Ba2CaTi3O9 (P4/mmm); MACE-MPA-0+D3(BJ) (machine-learned potential); lowest zone-centre optic mode frequency (negative when imaginary): -152.8 1/cm
Pb5SSe4 (I4/mmm); GFN1-xTB (tight binding); lowest zone-centre optic mode frequency (negative when imaginary): -103.4 1/cm
As₂Se₃ (C2/m), -2% biaxial strain in the (100) plane; PET-OMat-S+D3(BJ) (machine-learned potential); lowest zone-centre optic mode frequency (negative when imaginary): 53.64 1/cm
Ge₃Si₃N₈ (P6̄), +1% biaxial strain in the (0001) plane; PBE; lowest zone-centre optic mode frequency (negative when imaginary): 137.6 1/cm; mean high-frequency relative permittivity: 4.736; n∞ (orientational average): 2.176; linear birefringence (e-ray index minus o-ray index): 0.004
InGaN₂ (indium gallium nitride) (P3m1); PET-MAD-S 1.6 (machine-learned potential); lowest zone-centre optic mode frequency (negative when imaginary): 112.0 1/cm
orthorhombic tridymite (SiO₂) (C222₁), +2% biaxial strain in the (001) plane, other dimensions held; PET-OMAD-S (machine-learned potential); lowest zone-centre optic mode frequency (negative when imaginary): 40.27 1/cm
Tl₃NSe₃ (R3m); SevenNet-l3i5 (machine-learned potential); lowest zone-centre optic mode frequency (negative when imaginary): -354.7 1/cm
Al₂SeS (P6̄m2); PBE+D3; lowest zone-centre optic mode frequency (negative when imaginary): 25.14 1/cm
purple plague (Al₂Au), -1% uniaxial strain along [111]; optB88-vdW; lowest zone-centre optic mode frequency (negative when imaginary): 208.8 1/cm
PtTlCsCl₃Br₃ (R3m); LDA; lowest zone-centre optic mode frequency (negative when imaginary): 18.56 1/cm
t-ZrO₂; PBE; lowest zone-centre optic mode frequency (negative when imaginary): 82.84 1/cm
PbSrSn₂O₆ (lead strontium tin oxide) (Fm3̄m); r²SCAN; lowest zone-centre optic mode frequency (negative when imaginary): -169.3 1/cm
scacchite (MnCl2) (R-3m); vdW-DF-C09 (remark: not the ground state); lowest zone-centre optic mode frequency (negative when imaginary): 148.6 1/cm
TaRu2Co3 (P3m1); MACE-MPA-0 (machine-learned potential); lowest zone-centre optic mode frequency (negative when imaginary): 49.85 1/cm
AlCl₃ (aluminum chloride), 2D sheet, +2% biaxial strain in its plane; r²SCAN; lowest zone-centre optic mode frequency (negative when imaginary): 110.2 1/cm
hcp Ge (P63/mmc); PET-OMat-S (machine-learned potential); lowest zone-centre optic mode frequency (negative when imaginary): 95.26 1/cm